{"compound": "monoclinic K3CoC6N6", "space_group": "P21/c", "method": "r2SCAN meta-GGA", "number of electrons in occupied 2p states per N atom": 3.7, "centre of gravity of the occupied N 2p states with respect to the top of the valence band [eV]": -1.94}